DFT (r2SCAN) predicts that bcc cobalt has a net magnetic moment of 1.9 μB per atom. When it is measured, the saturation moment per atom is 1.41 μB (bcc). r²SCAN+U+rVV10 gives monoclinic CeMn2I8 in C2/m a net magnetic moment of 0.0 μB per atom. DFT (r2SCAN) gives monoclinic NaGeTcO5 in C2/c a net magnetic moment of 0.0 μB per atom. r²SCAN+U predicts that NaUICl4 in C2/m has a net magnetic moment of 0.3 μB per atom. r²SCAN+rVV10 gives rhombohedral Tl4Y3NpSe8 in R-3m a net magnetic moment of 0.2 μB per atom. DFT (r2SCAN) predicts that tetragonal Ti3PtZn2 in P4mm has a net magnetic moment of 0.0 μB per atom. r²SCAN+U predicts that CsV2MoO8 in P-1 has a net magnetic moment of 0.0 μB per atom. r²SCAN+rVV10 gives monoclinic Rb2PaI4Br2 in C2/m a net magnetic moment of 0.0 μB per atom. r²SCAN+U gives Zn3Mn2O7 in Cmc21 a net magnetic moment of 0.5 μB per atom. r²SCAN+U predicts that monoclinic Na2ZnFe(PO4)2 in P2_1/c has a net magnetic moment of 0.0 μB per atom. DFT (r2SCAN) gives orthorhombic KMnN2 in Cmce a net magnetic moment of 0.0 μB per atom. DFT (r2SCAN) gives monoclinic Na3Ca2TeO6 in C2/m a net magnetic moment of 0.1 μB per atom. DFT (r2SCAN) predicts that orthorhombic Ti5Pd6Al in Immm has a net magnetic moment of 0.4 μB per atom. DFT (r2SCAN) predicts that Mn6GaSnC2 in P4/mmm has a net magnetic moment of 0.0 μB per atom. DFT (r2SCAN) gives monoclinic MnFe2 in C2/m a net magnetic moment of 0.0 μB per atom. DFT (r2SCAN) gives orthorhombic Y3Fe2Si3 in Cmcm a net magnetic moment of 0.0 μB per atom.